fluorite-type NiSi2, +1% (001) biaxial strain
functional: DFT (PBEsol)
remark: without LO-TO splitting
highest-frequency Γ mode without LO–TO splitting: 344 cm⁻¹